DFT results

* monoclinic FeCoPd2Ni5 [Cm]: EAM (force field) shear modulus (Hill average) 55.51 GPa, Young's modulus (Hill average) 148.6 GPa, highest zone-centre vibration of the computed cell 264.6 cm⁻¹, energy of mixing from Co2Pd2Ni5 and Fe2Pd2Ni5 in the C2/m structure -0.770 meV/atom, Poisson's ratio (Hill average) 0.339, longitudinal speed of sound in a polycrystal 4.885 km/s
* orthorhombic Ti3HfCN3 [Amm2]: SevenNet-l3i5 (machine-learned potential) shear modulus (Hill average) 147.8 GPa, Young's modulus (Hill average) 373.3 GPa, Poisson's ratio (Hill average) 0.263